{"compound": "gas-phase reaction NH2CH2CH2NH2 → CH2CHNH2 + NH3", "method": "CCSD(T)//PBE0-D3(BJ)", "remark": "the same calculation in ωB97M-V missed its lab check on main-group barriers", "activation enthalpy at 298 K (one step) [kJ/mol]": 301.3}
{"compound": "gas-phase reaction Ga(acac)3 + H2O → Ga(OH)(acac)2 + Hacac", "system": "acac: acetylacetonato", "method": "ωB97M-V//PBE0-D3(BJ)", "remark": "not checked against measurements; a lower saddle may have been missed; the barrier from the reactants' complex may be much higher", "apparent enthalpy barrier of the single step at 298 K, relative to infinitely separated reactants [kJ/mol]": 79.7, "activation Gibbs energy ΔG‡ at 298 K and 1 bar for a single step, with separated reactants as the zero of energy [kJ/mol]": 124, "activation Gibbs energy ΔG‡ at 500 K and 1 bar for a single step, with separated reactants as the zero of energy [kJ/mol]": 155, "activation Gibbs energy ΔG‡ at 700 K and 1 bar for a single step, with separated reactants as the zero of energy [kJ/mol]": 186}
{"compound": "the gas-phase reaction Si(OMe)4 + NH3 → Si(NH2)(OMe)3 + MeOH", "method": "CCSD(T)//PBE0-D3(BJ)", "remark": "not checked against measurements; the barrier from the reactants' complex may be much higher", "apparent enthalpy barrier of the single step at 298 K, relative to infinitely separated reactants [kJ/mol]": 122.8}
{"compound": "gas-phase reaction SiCl3(O2CH) → SiHCl3 + CO2", "method": "CCSD(T)//PBE0-D3(BJ)", "remark": "not checked against measurements", "enthalpy of activation at 298 K (one step) [kJ/mol]": 245.6}
{"compound": "gas-phase reaction SnMe3(OMe) → SnHMe3 + HCHO", "method": "ωB97M-V//PBE0-D3(BJ)", "remark": "not checked against measurements", "enthalpy of activation at 298 K (one step) [kJ/mol]": 214.9, "ΔG^‡ for one step at 298 K, 1 bar [kJ/mol]": 219, "ΔG^‡ for one step at 500 K, 1 bar [kJ/mol]": 221, "ΔG^‡ for one step at 700 K, 1 bar [kJ/mol]": 223}
{"compound": "ligand redistribution Ni(CH2CHCH2)2(g) + Zn(C2H5)2(g) → Ni(CH2CHCH2)(C2H5)(g) + Zn(CH2CHCH2)(C2H5)(g)", "method": "PW6B95-D3(BJ)//ωB97X-D3(BJ)", "remark": "not checked against measurements; the saddle lies below the separated products", "enthalpy of activation at 298 K (singlet pathway, from separated reactants) [kJ/mol]": 12.3}
{"compound": "gas-phase reaction Ga(iPr)3 → GaH(iPr)2 + propene", "method": "ωB97M(2)//PBE0-D3(BJ)", "remark": "the same calculation in ωB97M-V missed its lab check", "enthalpy of activation at 298 K (one step) [kJ/mol]": 136.6}
{"compound": "gas-phase reaction WO(OtBu)4 → WO(OH)(OtBu)3 + Me2C=CH2", "method": "r²SCAN-D4//ωB97M-V", "remark": "not checked against measurements", "enthalpy of activation at 298 K (one step) [kJ/mol]": 172.3}
{"compound": "gas-phase reaction Ir(hfac)(CO)2 → Ir(CF3)(CO)2 + CF3C(O)CHCO", "system": "hfac: hexafluoroacetylacetonate", "method": "r²SCAN+rVV10//PBE0-D3(BJ)", "remark": "the same calculation in ωB97M-V missed its lab check on main-group barriers; the saddle lies below the separated products; a bond opens before this saddle, over an unknown barrier", "activation enthalpy at 298 K (one step) [kJ/mol]": 228.9}
{"compound": "protonolysis reaction Al(CH3)2Cl(g) + HCl(g) → Al(CH3)Cl2(g) + CH4(g)", "method": "CCSD(T)//ωB97X-D3(BJ)", "remark": "the same calculation in ωB97M-V missed its lab check on activation energies", "enthalpy of activation at 298 K (singlet pathway, from separated reactants) [kJ/mol]": 11.6}
{"compound": "protonolysis reaction TaBr5(g) + HCl(g) → TaBr4Cl(g) + HBr(g)", "method": "r²SCAN-D4//ωB97X-D3(BJ)", "remark": "the same calculation in ωB97M-V missed its lab check on activation energies", "enthalpy of activation at 298 K (singlet pathway, from separated reactants) [kJ/mol]": 2.7}
{"compound": "gas-phase reaction between SiH3CH3 and OH yielding SiH3CH2 and H2O by abstraction", "method": "r²SCAN-D4//ωB97X-D3(BJ)", "remark": "the same calculation in ωB97M-V missed its lab check on activation energies", "doublet TS enthalpy relative to isolated reactants (T = 298 K) [kJ/mol]": -21.1}
{"compound": "the gas-phase reaction BCl2(NHiPr) → BHCl2 + HN=CMe2", "method": "ωB97M(2)//PBE0-D3(BJ)", "remark": "not checked against measurements", "enthalpy of activation at 298 K (one step) [kJ/mol]": 224.9}
{"compound": "gas-phase reaction Sb(SiMe3)3 + HF → Sb(SiMe3)2F + SiHMe3", "method": "ωB97M-V//PBE0-D3(BJ)", "remark": "not checked against measurements; the barrier from the reactants' complex may be much higher", "apparent enthalpy barrier of the single step at 298 K, relative to infinitely separated reactants [kJ/mol]": 189.9, "activation Gibbs energy ΔG‡ at 298 K and 1 bar for a single step, with separated reactants as the zero of energy [kJ/mol]": 227, "activation Gibbs energy ΔG‡ at 500 K and 1 bar for a single step, with separated reactants as the zero of energy [kJ/mol]": 254, "activation Gibbs energy ΔG‡ at 700 K and 1 bar for a single step, with separated reactants as the zero of energy [kJ/mol]": 280}
{"compound": "the gas-phase reaction AlMe2(OtBu) → AlMe2(OH) + Me2C=CH2", "method": "PBE0-D3(BJ)", "remark": "not checked against measurements", "enthalpy of activation at 298 K (one step) [kJ/mol]": 247.6, "one-step activation entropy at 298 K and 1 bar [J/(mol K)]": 9}
{"compound": "gas-phase reaction Ir(iPr-amd)(cod) + NH3 → Ir(NH2)(cod) + HiPr-amd", "system": "cod: 1,5-cyclooctadiene, iPr-amd: N,N'-diisopropylacetamidinato", "method": "ωB97M-V//PBE0-D3(BJ)", "remark": "not checked against measurements; the saddle lies below the separated products; the barrier from the reactants' complex may be much higher", "apparent enthalpy barrier of the single step at 298 K, relative to infinitely separated reactants [kJ/mol]": 11.5, "activation Gibbs energy ΔG‡ at 298 K and 1 bar for a single step, with separated reactants as the zero of energy [kJ/mol]": 61, "activation Gibbs energy ΔG‡ at 500 K and 1 bar for a single step, with separated reactants as the zero of energy [kJ/mol]": 94, "activation Gibbs energy ΔG‡ at 700 K and 1 bar for a single step, with separated reactants as the zero of energy [kJ/mol]": 127}
{"compound": "gas-phase reaction Al(C2H5)2(dmap) → Al(CH3N(CH2)CH2CH(CH3)O)(C2H5) + C2H6", "system": "dmap: 1-dimethylamino-2-propoxide", "method": "PBE0-D3(BJ)", "remark": "the same calculation in ωB97M-V missed its lab check on main-group barriers", "activation enthalpy at 298 K (one step) [kJ/mol]": 213.1, "ΔS‡(298 K, 1 bar), single step [J/(mol K)]": -3}
{"compound": "gas-phase reaction InH2(iPr) → InH3 + propene", "method": "CCSD(T)//PBE0-D3(BJ)", "remark": "not checked against measurements", "enthalpy of activation at 298 K (one step) [kJ/mol]": 144.9}
{"compound": "the gas-phase reaction Sn(iPr)(NMe2)3 → SnH(NMe2)3 + propene", "method": "CCSD(T)//PBE0-D3(BJ)", "remark": "not checked against measurements", "enthalpy of activation at 298 K (one step) [kJ/mol]": 302.5}
{"compound": "gas-phase reaction RuCpEt(CO)2 + NH3 → RuEt(NH2)(CO)2 + CpH", "method": "r²SCAN-D4//ωB97M-V", "remark": "not checked against measurements; the saddle lies below the separated products; the barrier from the reactants' complex may be much higher", "apparent enthalpy barrier of the single step at 298 K, relative to infinitely separated reactants [kJ/mol]": 134.9}
{"compound": "gas-phase reaction MoOF4 + SiH4 → Mo(O)HF3 + SiH3F", "method": "ωB97M-V//PBE0-D3(BJ)", "remark": "not checked against measurements", "apparent enthalpy barrier of the single step at 298 K, relative to infinitely separated reactants [kJ/mol]": 93.7, "activation Gibbs energy ΔG‡ at 298 K and 1 bar for a single step, with separated reactants as the zero of energy [kJ/mol]": 134, "activation Gibbs energy ΔG‡ at 500 K and 1 bar for a single step, with separated reactants as the zero of energy [kJ/mol]": 162, "activation Gibbs energy ΔG‡ at 700 K and 1 bar for a single step, with separated reactants as the zero of energy [kJ/mol]": 190}
{"compound": "gas-phase reaction TaF5 + NH3 → TaF4(NH2) + HF", "method": "PBE0-D3(BJ)", "remark": "not checked against measurements; the saddle lies below the separated products; the barrier from the reactants' complex may be much higher", "apparent enthalpy barrier of the single step at 298 K, relative to infinitely separated reactants [kJ/mol]": 39.9, "entropy change from separated reactants to the transition state of one step (298 K, 1 bar) [J/(mol K)]": -140}
{"compound": "the gas-phase reaction Nb(OiPr)5 → NbH(OiPr)4 + Me2CO", "method": "r²SCAN-D4//PBE0-D3(BJ)", "remark": "not checked against measurements; the saddle lies below the separated products", "enthalpy of activation at 298 K (one step) [kJ/mol]": 148.0}
{"compound": "gas-phase reaction SiH3(OCH2CF3) → SiH2 + CF3CH2OH", "method": "CCSD(T)//PBE0-D3(BJ)", "remark": "not checked against measurements", "enthalpy of activation at 298 K (one step) [kJ/mol]": 325.8}